Calculated properties

Calculations on a neutral Cl-site vacancy (V_Cl) (next to 1 Mg and 2 Mn) in MgMn2Cl6 (C2/m, #12) (36 atoms per supercell) with r²SCAN+rVV10 (remark: not the ground state) yield a net spin moment of the cell of 39 μB and a largest spin moment on one atom of 4.506 μB.
Calculations on W substituting for Re in LiBa2ReN4 (P21/m) (25% W) with WC yield a net spin moment of the cell of 1 μB and a largest spin moment on one atom of 0.356 μB.
With MVS, we obtain for a Pd-on-Mo substitution (Pd_Mo) in MoO3-II (P21/m, #11) (1/8 substitution) a net spin moment of the cell of 2 μB and a largest spin moment on one atom of 0.804 μB.
With r2SCAN meta-GGA, we obtain for a Br-on-Te substitution (Br_Te) in B3 MgTe (1/27 substitution) (remark: doubtful) a net spin moment of the cell of 0.000 μB and a largest spin moment on one atom of 0.000 μB.
Calculations on Ta substituting for Li (site 2 of 2) in hexagonal LiO (P63/mmc) (1 in 16) with r2SCAN meta-GGA (remark: doubtful) yield a net spin moment of the cell of 0.003 μB.
Calculations on a Zn-on-Cu substitution (Zn_Cu) in 2H delafossite YCuO2 (1/8 substitution) with DFT (PBEsol) yield a net spin moment of the cell of 0.938 μB and a largest spin moment on one atom of 0.154 μB.
With DFT (PBEsol), we obtain for a Sb-on-Ge substitution (Sb_Ge) in GeO2 (I-4, #82) (1/12 substitution) a net spin moment of the cell of 1 μB and a largest spin moment on one atom of 0.215 μB.
With HISS, we obtain for a Cl-on-O substitution (Cl_O) (site 1 of 2) in TaTi2O6 (P42/mnm, #136) (1/24 substitution) a net spin moment of the cell of 5 μB and a largest spin moment on one atom of 0.745 μB.